Simulation summary

* near-interface oxygen vacancy in a-Al2O3/a-SiO2, d_int = 5.2 Å (in a-Al2O3, from interface #1): DFT-r2SCAN (remark: one site in one model; the glass itself may hold the carrier; a nearby site is lower; a lower state of another sort isn't counted; includes a wider rearrangement of the stack; a lower structure may be missing; the same calculation in HSE06 missed its lab check) (+2/0) charge transition level above the VBM of amorphous Al2O3 3.46 eV